Computed values

According to HSE, Y<sub>3</sub>As<sub>2</sub>P (space group Fddd) has a calculated band gap of 0.00 eV.
According to HSE, AlTaO4 (space group C2/m) has a calculated band gap of 5.78 eV.